Calculated properties

Task: estimate the r²SCAN result for Zr4InC3 in P63/mmc.
Answer: density 6.79 g/cm³, energy above competing phases 0 meV/atom, cohesive energy 6.93 eV/atom and states at Fermi level 0.21 per eV per atom

Q: What does HSE06+D3 give for HfZr2Se6 in P-3m1, no. 164?
A: The calculated least direct gap is 1.56 eV, the calculated band gap with spin-orbit coupling is 0.47 eV, the density is 6.49 g/cm³ and the energy above competing phases is 0 meV/atom.

Task: estimate the r²SCAN result for YPd2P2 in I4/mmm, no. 139.
Answer: density 7.34 g/cm³, energy above competing phases 48 meV/atom, cohesive energy 4.84 eV/atom and states at Fermi level 0.24 per eV per atom

Q: What does r2SCANh give for NaBa7Ta16O48 in P-31m?
A: The magnetic moment is 0.00 μB per atom.

Q: What does r²SCAN give for the (001) surface plane of TaSn2 in Fddd, no. 70 (slab: large)?
A: The adsorption energy of F by r2SCAN is -1.761 eV.

Q: What does r²SCAN give for the (112) surface plane of SmVO4 in I41/a, no. 88?
A: The surface energy is 1.03 J/m².

Q: What does r²SCAN give for V_Mg^0 in Mg3RhSn in Cmcm, no. 63?
A: The change of the net moment by a vacancy is 0.00 μB.

Task: estimate the r²SCAN result for LiNi4Cu7 in P4mm, no. 99 (remark: the magnetic order is undecided).
Answer: magnetic moment 0.21 μB per atom

Task: estimate the r²SCAN result for the (010) surface plane of La2Pt3GaSi4 in Ibam, no. 72.
Answer: surface energy 1.23 J/m²

Task: estimate the HSE06 result for ZnAlSbTe in Pmn21.
Answer: calculated least direct gap 2.21 eV and calculated band gap with spin-orbit coupling 1.96 eV

Task: estimate the r²SCAN result for Fe2CoAl4 in C2/m, no. 12.
Answer: density 4.85 g/cm³, energy above competing phases 151 meV/atom, cohesive energy 4.24 eV/atom and states at Fermi level 0.33 per eV per atom

Q: What does r²SCAN give for Hf5TaC4 in C2/m, no. 12?
A: The formation energy is -0.82 eV per atom.

Task: estimate the r2SCAN+rVV10 result for the (102) surface of La3Nd2Sn4 in P21/c.
Answer: surface energy 1.07 J/m²

Task: estimate the r²SCAN result for the (100) surface plane of half-Heusler VFeSb.
Answer: surface energy 1.53 J/m²

Q: What does r²SCAN give for Cu33Ag7 in P1, no. 1?
A: The shear modulus is 39 GPa and the Young's modulus is 108 GPa.

Q: What does r2SCAN+rVV10 give for MnTiSe4 in P2/m, no. 10?
A: The density is 5.34 g/cm³, the energy above competing phases is 27 meV/atom, the cohesive energy is 4.15 eV/atom and the states at Fermi level is 0.31 per eV per atom.

Task: estimate the r²SCAN result for the (103) surface plane of ZrPt2In7 in I4/mmm, no. 139.
Answer: work function 3.98 eV

Q: What does HSEsol give for La11Au12ZnBi16 in P1, no. 1?
A: The magnetic moment is 0.00 μB per atom.

Task: estimate the r2SCAN+rVV10 result for the (010) surface plane of Sr2SiS4 in P21/m, no. 11.
Answer: surface energy 0.50 J/m²

Q: What does HSE06 give for Ag8Ga7RhO16 in R-3m, no. 166?
A: The density is 7.32 g/cm³ and the energy above competing phases is -5 meV/atom.

Task: estimate the the study of adsorption in HSE06 (starting from r2SCAN+rVV10's structures) result for the (100) surface plane of SiTeS in P21/c, no. 14 (slab: large).
Answer: adsorption energy of CO by HSE06 0.01 eV

Task: estimate the r²SCAN result for the (10-12) surface plane of Cu2Sn in P63/mmc, no. 194 (remark: perhaps lowered by a distortion).
Answer: surface energy 0.02 J/m²

Task: estimate the HSE06 result for MnGe2Se4 in C2/m, no. 12.
Answer: calculated least direct gap 1.30 eV

Task: estimate the r²SCAN result for V_Mn^0 in HfMnIr2 in P4/mmm, no. 123 (Mn-rich growth conditions).
Answer: formation energy 2.66 eV